DFT results

- the reaction cyclo[C(CHCH2)CCHCHCH]* + O* → cyclo[C(CHCH2)CCCHCH]* + OH* on Ru(10-15): rev-vdW-DF2 (remark: not checked against measurements) reaction energy (each species adsorbed separately) 0.43 eV